wurtzite GaN (P6_3mc), complex of N-site P and Ga-site Cd, charge 0, spin 1/2, about Cs symmetry, nucleus: Ga with 3 N at 1.92 to 1.93 Å and 1 P at 2.23 Å, 2.23 Å from the atom with the most spin by PBEsol on HSE06 geometries -> nuclear quadrupole coupling constant (NQCC) of gallium-69 11.2 MHz, integrated spin magnetization in the atom's Voronoi volume 0.007 electrons